Within HSE06, SrPbTe₂ (R-3m, No. 166) is found to have a calculated band gap of 2.13 eV.
SrBiO₂I (Cmcm, No. 63) was studied in HSE06, where its calculated band gap equals 3.82 eV.
Pr₄N₂Se₃ (C2/c, No. 15) was studied in HSE06 (remark: 4f levels left out), where its calculated band gap equals 2.14 eV.
Li₂Se (P6₃/mmc, No. 194) was studied in HSE06, where its calculated band gap equals 3.57 eV.